First-principles data

| compound | space group | system | theory | remark | result |
|---|---|---|---|---|---|
| a single Bi adatom on monolayer WS2 | - | unreacted with the surface | rev-vdW-DF2 | the same calculation in r2SCAN+rVV10 missed its lab check | binding energy against the free atom (positive if bound) 0.33 eV |
| ZrN | Fm-3m | under a constant hydrostatic pressure of 8 GPa, in tension along [100], other stresses relaxed, stress and strain counted from the hydrostatic state | r²SCAN | past the first instability in r2SCAN | transverse strain (along [010], at 10% tensile strain) -1.4 %; transverse strain (along [010], at 12.5% tensile strain) -1.7 %; transverse strain (along [010], at 13.4% tensile strain) -1.9 %; transverse strain (along [010], at 15% tensile strain) -2.1 %; transverse strain (along [010], at 17.5% tensile strain) -2.4 % |
| gaseous Ru(Me-amd) | - | name: (N,N'-dimethylacetamidinato)ruthenium | binary-encounter-Bethe (BEB) theory on Hartree-Fock orbitals with an ωB97M-V threshold | not checked against measurements; its ionization threshold is unsure; a ground state's spin is unsure | total electron-impact ionization cross section at 8 eV 0.284 Å²; total electron-impact ionization cross section at 10 eV 1.23 Å²; total electron-impact ionization cross section at 12 eV 2.43 Å² |
| L12 Al3Sc(111) / one sheet of h-BN / L12 Al3Sc(111) junction | - | listed from the bottom up, matched at 3:16:3 surface cells, each crystal's close-packed rows turned from the last one's by 30° then 30°, the two leads aligned, taking the sheet's zigzag rows | vdW-DF-cx | the same calculation in r2SCAN missed its lab check; an idealized interface | work of adhesion (between the h-BN and the upper Al3Sc) 0.38 J/m² |
| C on Si's site near the interface of pseudomorphic Si0.75Ge0.25 on Si(001) | - | 2.0 Å into the Si from interface 1, at a site bonded to 4 Si, Fermi level at the VBM of Si0.75Ge0.25, against graphite and Si | HISS | one site in one model; not checked against measurements | formation energy (charge 0) 1.80 eV |
| TiN(111), with a full layer of NH in the places of the next N | - | surface N atom (bonded to 3 Ti, and to Ta of the adsorbate; 0.2 Å above the adsorbate-free surface's top heavy atom) beside the adsorbed product of the step N-H* + Ta(NMe2)5 → N-Ta(NMe2)4* + HNMe2, coverage 1.08 per nm² | r²SCAN on r²SCAN+rVV10 geometries | an idealized termination; the product may have lower forms | Bader charge of N (ground state) -1.59 e; Bader charge of N (with the core hole, counting its charge) -1.35 e |
| copper dialuminide | I4/mcm, no. 140 | vanadium on the Cu site | PBEsol on r²SCAN geometries | - | magnetic moment of V 0.62 μB |
| pristine Ir(111) | - | band of the symmetric Ir-Si stretch of SiH bonded to three Ir (mixed with the bend of IrH bonded to 9 Ir and Si; 2 modes per cell) at the reacting site after the step SiH2Cl* → SiH2* + Cl* (earlier: SiH2Cl2 dissociates at its bond to Cl), 1.0 nm² cell | PBEsol | one H had left the Si atom beforehand, which the equation doesn't show; the product may have lower forms | mean length of the stretching bonds 2.321 Å |
| amorphous In-Zn oxide (In:Zn = 1:5) | - | O atom (bonded to 1 In and 3 Zn; 3.52 Å from the defect) at an O vacancy holding one H (charge -1; as H on metal; the missing O was bonded to 1 In and 3 Zn; nearest metals Zn at 1.9 Å, Zn at 2.0 Å, Zn at 2.1 Å, In at 2.6 Å and Zn at 3.1 Å) | r²SCAN | not checked against measurements; a learned potential made the glass; metals trap two of the electrons, and in HSE06 such forms are almost never as stable as charge +1; without the cell's charged background, about 0.2 eV higher per unit of positive charge; with the core hole its sign may differ | initial-state O 1s binding-energy shift (relative to its element's mean in the defect-free film) 0.47 eV; initial-state O 1s binding-energy shift (relative to the same atom without the defect) 0.04 eV |
| gaseous GaMe2(hmds) | - | name: (bis(trimethylsilyl)amido)dimethylgallium | ωB97M-V without VV10//ωB97X-D3(BJ) | not checked against measurements | mean static electronic polarizability 26.9 Å³ |
| intermediate in the aqueous cleavage of the B-O bond of B(OH)F-OSi(OH)3 (a cluster model of borosilicate glass) by H3PO4 with H3O⁺ | - | 3 further explicit waters, etchant at 1 mol/L, its parts already together, associative path; at this point: adduct | B3LYP-D4/C-PCM | - | B-O distance (bond to the leaving group) 1.469 Å |
| NaCl-type AlN with 8.33% Li and 8.33% Ta substitution on the cation sublattice | - | stress-free, one quasi-random Al40Li4Ta4N48 cell | PBEsol | not checked against measurements | lattice constant a 4.097 Å |